Computed values

r2SCAN+rVV10 gives Heusler MgNi2Sn a modulus of rigidity of 57 GPa and a tensile modulus of 150 GPa.
r2SCAN+rVV10 gives ZnC3O3N5H5 (space group #9) a modulus of rigidity of 14 GPa and a tensile modulus of 37 GPa.
DFT-r2SCAN predicts that CaV2O6 (space group #12) has a modulus of rigidity of 29 GPa and a tensile modulus of 68 GPa.
DFT-r2SCAN gives BaAlGeF (space group #129) a modulus of rigidity of 31 GPa and a tensile modulus of 77 GPa.
DFT-r2SCAN predicts that quadruple perovskite LaCu3Cr4O12 has a modulus of rigidity of 126 GPa and a tensile modulus of 319 GPa.
r2SCAN+rVV10 gives SrThBr6 (space group #51) a modulus of rigidity of 13 GPa and a tensile modulus of 33 GPa.
DFT-r2SCAN predicts that PbZrO4 (space group P2/c) has a modulus of rigidity of 61 GPa and a tensile modulus of 161 GPa.
r2SCAN+U predicts that CaV3O8 (space group #12) has a modulus of rigidity of 41 GPa and a tensile modulus of 102 GPa.
DFT-r2SCAN gives monoclinic Ba2BiTaO6 a modulus of rigidity of 46 GPa and a tensile modulus of 125 GPa.
r2SCAN+rVV10 predicts that YZrN2 (space group #166) has a modulus of rigidity of 159 GPa and a tensile modulus of 385 GPa.
DFT-r2SCAN gives Ti4MoC4N (space group R-3m) a modulus of rigidity of 208 GPa and a tensile modulus of 503 GPa.
DFT-r2SCAN gives Mg3MnS4 (space group #215) a modulus of rigidity of 20 GPa and a tensile modulus of 55 GPa.
DFT-PBEsol gives TiO (space group #225) a modulus of rigidity of 69 GPa and a tensile modulus of 190 GPa.
DFT-r2SCAN predicts that Zn3In2Se6 (space group #146) has a modulus of rigidity of 22 GPa and a tensile modulus of 57 GPa.
r2SCAN+rVV10 predicts that Sn2Te2Se (space group #166) has a modulus of rigidity of 10 GPa and a tensile modulus of 29 GPa.
DFT-r2SCAN predicts that LiY2Si2 (space group #127) has a modulus of rigidity of 48 GPa and a tensile modulus of 117 GPa.
DFT-r2SCAN gives YHf2Ru3 (space group #123) a modulus of rigidity of 85 GPa and a tensile modulus of 220 GPa.
DFT-r2SCAN predicts that Sr2PdAl2 (space group #15) has a modulus of rigidity of 21 GPa and a tensile modulus of 54 GPa.
DFT-PBEsol predicts that Hg5Pb (space group #59) has a modulus of rigidity of 4 GPa and a tensile modulus of 11 GPa.
r2SCAN+rVV10 gives Na4UO5 (space group I4/m) a modulus of rigidity of 44 GPa and a tensile modulus of 107 GPa.
DFT-r2SCAN predicts that CaPb3 (space group #221) has a modulus of rigidity of 19 GPa and a tensile modulus of 50 GPa.
DFT-r2SCAN gives AgNiPd2O6 (space group #12) a modulus of rigidity of 27 GPa and a tensile modulus of 72 GPa.
r2SCAN+U gives γ-LiFeO2 (space group I41/amd) a modulus of rigidity of 90 GPa and a tensile modulus of 223 GPa.
r2SCAN+U predicts that Na2CuGaO4 (space group #10) has a modulus of rigidity of 63 GPa and a tensile modulus of 155 GPa.
r2SCAN+rVV10 predicts that CaCu5-type SrPt5 has a modulus of rigidity of 81 GPa and a tensile modulus of 211 GPa.
r2SCAN+U gives mullite-type Bi2Fe4O9 a modulus of rigidity of 45 GPa and a tensile modulus of 116 GPa.
r2SCAN+U predicts that ZnCo2O4 (space group #227) has a modulus of rigidity of 94 GPa and a tensile modulus of 249 GPa.
DFT-r2SCAN gives Sc2CoGeSi (space group #12) a modulus of rigidity of 78 GPa and a tensile modulus of 190 GPa.
r2SCAN+rVV10 predicts that KCdSb (space group #129) has a modulus of rigidity of 14 GPa and a tensile modulus of 36 GPa.
DFT-r2SCAN predicts that La3IrSi2 (space group #62) has a modulus of rigidity of 28 GPa and a tensile modulus of 72 GPa.
DFT-r2SCAN gives Zr3CdO (space group Cmcm) a modulus of rigidity of 70 GPa and a tensile modulus of 178 GPa.
r2SCAN+U gives Li4Mn3V3W2O16 (space group #8) a modulus of rigidity of 62 GPa and a tensile modulus of 156 GPa.